optPBE-vdW gives H2AlCoO4 in Cm an energy relative to the composition-weighted average of HCoO2 and HAlO2 in their Cmc21 forms of 2.005 meV/atom.